First-principles data

We ran r2SCAN+U+rVV10 on the (001) surface of NaNi2AlO6 in P1, no. 1 (non-spin-polarized) (remark: may be polar) and found that its E_surf is 0.5 J m⁻².